HSE06 hybrid DFT predicts that Cu6SnWS8 (P-4m2) has a calculated band gap of 0.58 eV. r2SCAN meta-GGA gives Sm5CuBi3 (P-62m, hexagonal) (remark: 4f moments left out) a net magnetic moment μ of 0.00 μ_B/atom. r2SCAN meta-GGA predicts that AsNiSe (No. 198) has a shear modulus of 61 GPa and a modulus of elasticity in tension of 155 GPa. DFT (PBE) predicts that CuF$_{4}$Na$_{2}$ (No. 14) has a ρ of 3.38 g/cc, a signed distance to the hull of all other phases (positive above) of -13 meV per atom and a cohesive energy E$_{c}$ of 3.71 eV/atom. diffusion Monte Carlo on cohesion (with LDA's fixed nodes, against r2SCAN) gives NaCl-type magnesium selenide a ΔE$_{coh}$ (DMC − DFT) of -0.02 eV/atom. r2SCAN meta-GGA predicts that Cs$_{2}$Ge$_{4}$Sr (No. 82) has a mean atomic volume of 38.2 A^3/atom. r2SCAN meta-GGA predicts that CaBeB2C (Pnma) has a net magnetic moment μ of 0.00 μ_B/atom. r2SCAN meta-GGA predicts that RbBrF6 (R-3m) has a heat of formation of -1.55 eV/atom. r2SCAN meta-GGA gives RbCu4Se3 (P4/mmm) a calculated band gap of 0.00 eV. r2SCAN meta-GGA gives Cs2CuRhI6 (Fm-3m) a calculated band gap of 0.00 eV. r2SCAN meta-GGA gives LiTaRhIn (F-43m) a mean atomic volume of 15.6 A^3/atom. r2SCAN+rVV10 gives RbNaPa2Se6 (P-31m) a net magnetic moment μ of 0.00 μ_B/atom. HSE06 hybrid DFT predicts that Hf$_{2}$N$_{2}$Se (No. 164) has a calculated minimum direct band gap of 2.83 eV. r2SCAN+rVV10 predicts that Bi2CrO6 (I-42m) has a heat of formation of -1.55 eV/atom. r2SCAN meta-GGA gives Ba2Cu2ThSe5 (C2/m) a net magnetic moment μ of 0.00 μ_B/atom. r2SCAN meta-GGA gives RbKBi2O4 (C2) an electronic dielectric permittivity ε$_{el}$ (r2SCAN meta-GGA) of 3.81. r2SCAN meta-GGA predicts that B$_{2}$Ir$_{3}$Mg (No. 191) has a ρ of 13.44 g/cc, a signed distance to the hull of all other phases (positive above) of 4 meV per atom, a cohesive energy E$_{c}$ of 6.33 eV/atom and a DOS(E$_{F}$) of 0.17 per eV per atom. r2SCAN meta-GGA gives Pt$_{5}$Y (No. 186) (remark: the magnetic order is undecided) a site magnetic moment (max.) of 0.10 μB, a magnetization of 0.05 T, a magnitude of the spin polarisation P at the Fermi energy of 4 % and an energetic preference for ferromagnetism over the lowest-lying alternative ordering of 0.8 meV per magnetic atom. r2SCAN meta-GGA gives MgNiSn (F-43m) a heat of formation of -0.25 eV/atom. DFT-LDA predicts that CuLuTe$_{2}$ (No. 156) (compare: mixture) has a V$_{0}$ (LDA) of 25.38 A^3/atom and an energy of formation ΔE$_{f}$ (DFT-LDA) of -0.792 eV/atom. r2SCAN meta-GGA predicts that AsLiRh (No. 129) has a calculated band gap of 0.00 eV. HSE06 hybrid DFT gives GeMgSr (No. 62) a heat of formation of -0.59 eV/atom. G₀W₀@r2SCAN predicts that K3VO4 (P21/m) has a calculated minimum direct gap minus fundamental gap from G0W0, excluding exciton binding of 0.05 eV. r2SCAN meta-GGA predicts that Sc3Zr3N2S4 (P3m1) has a net magnetic moment μ of 0.00 μ_B/atom.